DFT results

La2Ni2SnSiN2 [P21/m], 2 + 2 superlattice; r2SCAN meta-GGA; mean distance from Si to its nearest neighbour: 1.743 Å; mean distance from Sn to its nearest neighbour: 2.229 Å
Te2Se, isolated sheet, two monolayers stacked with a 180° twist, tellurium above selenium; HSE06+D3; lattice constant a: 4.033 Å; mean distance to the nearest neighbour: 2.862 Å; height between the outermost atoms: 10.60 Å; spacing of the two layers' centres: 7.183 Å
Zn2PtPdO4 [R-3m], m/n superlattice, m = 1, n = 1; MS-B86bl (remark: doubtful: it includes the strain energy of another functional's geometry); formation energy: -0.6 eV per atom
Nb2AgRuIr2Cu2 [Pmmm], 2 + 2 superlattice; mBEEF; density of states within about 0.4 eV of the Fermi level: 0.646 states/eV per atom
Ir3Ru3V2 [R-3m], m/n superlattice, m = 2, n = 2; MACE-MPA-0 (machine-learned potential); volume: 14 Å³ per atom
AlB2-type YSi2; DFT-LDA; formation energy: -0.6 eV per atom
Mg2SiGeO6 [C2/m], m/n superlattice, m = 1, n = 1; PBEsol0; computed band gap: 6.3 eV
VNbZr2C2N2 [P2/m], m/n superlattice, m = 2, n = 2; DFT (PBEsol); formation energy: -1.1 eV per atom